| compound | symmetry | method | maximum ρλ over the transport axes [×10⁻¹⁶ Ω m²] |
|---|---|---|---|
| ScTl | P4/mmm, No. 123 | r2SCAN meta-GGA | 21.5 |
| Zr<sub>4</sub>RuPd | Cmmm, No. 65 | r2SCAN meta-GGA | 19.5 |
| IrSn | P6/mmm, No. 191 | r2SCAN meta-GGA | 56.5 |
| ordered Hf<sub>0.8</sub>Ti<sub>0.2</sub>Rh | P4/mmm, No. 123 | r2SCAN meta-GGA | 17.1 |
| Ba2Au6GaGe | Immm | r2SCAN meta-GGA | 21.9 |
| Ti<sub>4</sub>CrFe<sub>3</sub> | P4/mmm, No. 123 | r2SCAN meta-GGA | 42.6 |
| Sr3Mg2In9 | Immm | r2SCAN meta-GGA | 23.7 |
| Ce<sub>2</sub>AsTe<sub>3</sub> | P-4m2, No. 115 | r²SCAN+rVV10 | 815 |